Calculated properties

crystal	space group	case	functional	remark	result
amorphous In-Ga-Zn oxide (In:Ga:Zn = 10:1:1)	-	O atom (neighbours In at 2.08 Å (which has 6 O), In at 2.12 Å (5 O), In at 2.17 Å (5 O)), defect-free, quenched sample 4	r2SCAN ΔSCF	not checked against measurements; a learned potential made the glass	O 1s chemical shift in binding energy, referenced to the average of all O sites in the defect-free film -0.51 eV
the gas-phase ion-pair formation e⁻ + InClI2 → InClI⁺ + I⁻ + e⁻	-	-	PBE0-D3(BJ)//ωB97X-D3(BJ)	not checked against measurements	thermochemical onset at 0 K 7.34 eV
diamond cubic Si	-	substitutional vanadium atom, using elemental reference phases for the atomic chemical potentials	HSE	not converged with the cell's size; a hybrid suits this metal reservoir poorly; not checked against measurements	formation energy E_f of the defect with charge 0 for a Fermi level at the top of the valence band 2.23 eV
palladium silicide Pd2Si	P-62m, No. 189	randomly placed Si vacancies, Si-site fraction 17%, overall site fraction 5.8/100, no phonons, direction-averaged	r2SCAN + Kubo-Greenwood on PBEsol geometries	not checked against measurements; part may come from the host's own distortion; many defects may have changed form on relaxing; a cell changed shape, which a film might not allow	electrical resistivity in the T → 0 limit 72.7 micro-ohm cm; residual resistivity per unit defect concentration 12 μΩ cm per % of sites
amorphous SiO2 bearing 4.1 silicon-bound CH3 groups per square nanometer	-	C atom (in a molecule with no bond to the surface; bonded to 2 H and 2 C) of intact adsorbed Si(nPr)(OMe)3, surface coverage 0.69 nm⁻²	HSE06 ΔSCF on r2SCAN+rVV10 geometries	its lab check passed, but had no case like this; one small patch, and a learned potential made the glass	C 1s core ionization energy (relative to the vacuum level of the surface with no adsorbate, calibrated using one experimental peak) 289.61 eV
clean Mo(110) surface	-	MoO2Cl2 adsorbed on a full inhibitor layer of ethanol (bound by EtOH → C2H5O* + ½ H2; 5.9 per nm²), less one molecule per cell,, supercell area of 1.54 nm²	optB88-vdW//r2SCAN+rVV10	not checked against measurements; the reference layer relaxed to a lower form	molecular adsorption energy (negative if bound) -3.86 eV
the gas-phase reaction GaMe3 + NH3 → GaMe2(NH2) + CH4	-	-	CCSD(T)//PBE0-D3(BJ)	not checked against measurements; the barrier from the reactants' complex may be much higher	one-step barrier height in enthalpy at 298 K with respect to the free reactants 71.9 kJ/mol
the reaction CH2NH2* → CHNH2* + H* on Al/Co-terminated CoAl(110)	-	-	r2SCAN+rVV10//rev-vdW-DF2	the same calculation in rev-vdW-DF2 missed its lab check; the slab's lower magnetic state isn't used	barrier height from the adsorbed reactant to the transition state 0.23 eV
the reaction WO(CH3)F3* + H* → WOF3* + CH4* on W(110)	-	-	rev-vdW-DF2	this method puts whole depositions too far uphill	ΔE of reaction with adsorbates at infinite separation -0.20 eV
a 4-atom Mo cluster on hydroxylated monoclinic HfO2(-111), with 2.3 terminal OH and 2.3 bridging OH per nm²	-	lowest flat-lying form	r2SCAN+rVV10	-	minimum Mo–Mo distance within the cluster 2.24 angstrom; minimum distance to surface O atoms 2.14 angstrom; qB(cluster) 0.64 e; net Hirshfeld spin moment of the cluster 1.6 Bohr magnetons; metal–support adhesion energy of the whole cluster, with the free cluster held in its adsorbed shape (positive if bound) 5.44 eV
amorphous MoO3 with an OH density of 4.1 nm⁻², as a model of native Mo oxide	-	reaction Ru(tmm)(CO)3 → Ru(tmm)(CO)2* + CO (Ru(tmm)(CO)3 = tricarbonyl(trimethylenemethane)ruthenium), surface cell area 1.46 nm², p = 10 Pa	transition-state theory on HSE06-D3(BJ)//r2SCAN+rVV10	r2SCAN+rVV10 missed its lab check on sticking probabilities; a lower path may exist; its electronic state is in doubt; may be too low, as electrons probably enter the slab's coarsely sampled conduction band; one patch of a glass that a learned potential made; with estimated vibrations	log10(net TOF / s⁻¹) at 150 °C, without competing reactions -16.4; log10(net TOF / s⁻¹) at 250 °C, without competing reactions -13.3; log10(net TOF / s⁻¹) at 350 °C, without competing reactions -11.2; log10(net TOF / s⁻¹) at 450 °C, without competing reactions -9.6
the reaction CH3* → CH2* + H* on Rh(111) precovered with 7.9 CH3 per nm²	-	1.01 nm² cell	rev-vdW-DF2	the layer rearranges into a higher form than its reference, and a lower one may exist; the search may have missed a lower arrangement of the layer	transition-state C–H bond length for the bond being broken 1.68 angstrom; magnitude of the imaginary vibrational wavenumber at the saddle point, slab kept rigid 634 1/cm; q_Bader(ads) at the TS -0.16 e; zero-point energy correction to the forward activation energy -0.13 eV